We ran AM05 on a neutral O interstitial in Li6AsSb (space group P-6m2) (24-atom cell, from the pure elements) (remark: doubtful: it includes the strain energy of another functional's geometry) and found that its ΔE_f is -2.40 eV. When a neutral rhodium-on-zinc antisite defect in ZnRhCa (space group C2/m, monoclinic) (36 atoms per supercell, pure elements as reference) is calculated with r2SCAN meta-GGA, the ΔE_f is -0.06 eV. When a neutral vacancy on the zinc sublattice (site 6 of 8) in Zn2SeTe (space group P3m1, trigonal) (48 atoms per supercell, pure elements as reference) is calculated with SevenNet-l3i5 (machine-learned potential), the ΔE_f is 1.64 eV. We ran PET-MAD-S 1.6 (machine-learned potential) on a neutral Mg interstitial in MgHg4Te5 (space group Cm) (30-atom cell, from the pure elements) and found that its ΔE_f is 0.02 eV. We ran OFR2 on a neutral Ge-on-Rh antisite (site 3 of 3) in Sr2Rh5Ge4 (space group Fmmm) (33-atom cell, from the pure elements) (remark: doubtful: it includes the strain energy of another functional's geometry) and found that its ΔE_f is 2.18 eV. We ran HSE06 hybrid DFT on a neutral Th vacancy in ThSi2 (space group P6/mmm) (24-atom cell, Si-rich) (remark: doubtful: it includes the strain energy of another functional's geometry) and found that its ΔE_f is 2.41 eV. When a neutral vacancy on the magnesium sublattice (site 1 of 2) in Pb4Mg3S7 (space group R-3m, rhombohedral) (42 atoms per supercell, pure elements as reference) is calculated with r2SCAN meta-GGA, the ΔE_f is 4.18 eV. When a neutral sulfur-on-selenium antisite defect (site 1 of 4) in ZnCd4SSe4 (space group R3m, rhombohedral) (30 atoms per supercell, pure elements as reference) is calculated with r2SCAN meta-GGA, the ΔE_f is -0.15 eV.